## HfNbNO3 (P2_1), -1.5% isotropic strain within the (001) plane
DFT (r2SCAN) results
volume: 10.9 Å³/atom